With r2SCAN on r2SCAN+rVV10 geometries, we obtain for an In atom (in ClIn; bonded to Cl, and to 3 Ru of the surface) of reacted InCl3 (split into ClIn (on Ru) and 2 × Cl (on Ru)) on uncovered (0001) face of ruthenium (surface coverage 0.99 nm⁻²) (remark: other products may be lower) a ground-state partial charge on In from Bader analysis of 0.79 e, a net Bader charge of the core-ionized indium atom, core-hole charge included of 0.77 e and a Bader electrons gained by the adsorbate upon core-hole creation (overestimates the charge transfer) of 1.00.
Calculations on an As-on-N substitution next to a native Ga interstitial in wurtzite GaN (charge +1, atom: N with 4 Ga at 1.97 Å, 2.8 Å from the defect) with HSE06 ΔSCF on r2SCAN geometries (remark: such values missed their lab check) yield a ΔEB(N 1s) relative to the perfect crystal of 0.47 eV.
Calculations on wurtzite GaN doped with 33.3% Yb on the cation sites (0 GPa, Ga32Yb16N48 quasirandom supercell, single configuration) with HSE06 (remark: not checked against measurements) yield a static dielectric tensor component ε11 = ε22 at constant strain (3 ∥ c) of 10.30 and an εzz (static, z ∥ c) at constant strain of 13.11.
With a collision-limit estimate on PBE0-D3(BJ), we obtain for the gas-phase reaction [AlFCl2]2 → 2 AlFCl2 (remark: not checked against measurements) an upper limit of log10 k∞ (k∞ in s⁻¹) at 200 °C of -0.9, an upper limit of log10 k∞ (k∞ in s⁻¹) at 300 °C of 2.7 and an upper limit of log10 k∞ (k∞ in s⁻¹) at 400 °C of 5.3.
With r2SCAN + Boltzmann transport with a constant mean free path, we obtain for C14 Laves phase KAu2 (cell and coordinates from the r²SCAN meta-GGA) (remark: not checked against measurements) a three-axis-averaged transverse orbital Δρ/ρ(0) at Bℓ = 100 T nm (ℓ the mean free path) of 0.80 %, a three-axis-averaged transverse orbital Δρ/ρ(0) at Bℓ = 1000 T nm (ℓ the mean free path) of 30 %, an orbital LMR at B × MFP = 100 T nm (mean of three axes) of 0.23 % and an orbital LMR at B × MFP = 1000 T nm (mean of three axes) of 7.3 %.
With DD-r2SCAN, we obtain for Ge on N's site in wurtzite AlN [P63mc] (net spin 0 μB at charge +5 and 1 μB at charge +4) (remark: one charge is never the lowest (negative U); an unsure charge correction) a (4+/5+) level relative to the valence band maximum of 1.86 eV and a (4+/5+) level's depth below the conduction band minimum of 4.79 eV.
With RPBE, we obtain for Si2H6 on unpassivated NiSi(010) in Pnma notation (short axis = b) (molecularly adsorbed at 0.89 per nm²) (remark: not checked against measurements; the thin slab distorts; the surface is metastable, as it has a lower form; at best metastable, as a reacted form is lower in r2SCAN+rVV10) a binding energy to the surface (negative if bound) of -0.70 eV.
Calculations on an O atom (bonded to 1 In, 1 Ga and 2 Zn; 3.50 Å from the defect) at an O vacancy (charge 0; the missing O was bonded to 1 Ga and 3 Zn; nearest metals Ga at 1.5 Å, Zn at 1.5 Å, Zn at 2.6 Å, Zn at 2.7 Å and Ga at 3.6 Å) in amorphous InGaZnO4 with r2SCAN (remark: such values missed their lab check; a learned potential made the glass) yield a ¹⁷O quadrupolar coupling constant C_Q of -1.80 MHz and a quadrupole asymmetry parameter η of 0.47.
Calculations on cyclo[CH2CH2CH2CH2CH2CH2CHCH]* on Si-terminated IrSi(011) (lattice axes b < a < c) with r2SCAN+rVV10//rev-vdW-DF2 (remark: the same calculation in rev-vdW-DF2 missed its lab check) yield a ΔE_ads (negative for stable adsorption) of -1.71 eV and an E_form using CH4 gas and H2 gas as references of 6.02 eV.
Calculations on the gas-phase dissociation Rh(Me-amd)2 → Rh(Me-amd) + Me-amd (Me-amd: N,N'-dimethylacetamidinato) with r2SCAN-D4//ωB97X-D3(BJ) (remark: not checked against measurements; a ground state's spin is unsure) yield a BDE(0 K) of 4.12 eV.
Calculations on a C atom (bonded to H, O and 2 C) of intact adsorbed AlMe2(OiPr) on amorphous Si3N4 with 4.3 NH2 and 4.3 NH per nm² (coverage 0.86 per nm²) with r2SCAN+rVV10 (remark: one small patch, and a learned potential made the glass; the surface is metastable, as it has a lower form) yield an internuclear distance of the carbon-hydrogen bond of 1.10 Å, an internuclear distance of the carbon-oxygen bond of 1.42 Å, a d_C-C of 1.52 Å and a vertical distance above the highest heavy atom of the adsorbate-free surface of 1.8 Å.
With ωB97M-V//r2SCAN+rVV10, we obtain for H2O2 adsorbed on Si(100)-(2×1) with one OH and one H per dimer, all OH on the same side of the row (coverage 0.85 per nm², reacted: split into 2 × OH (on Si), 1 O-O bond opened) (remark: not checked against measurements; other products may be lower) an E_ads for reactive adsorption from the gas phase (negative if exothermic) of -6.46 eV.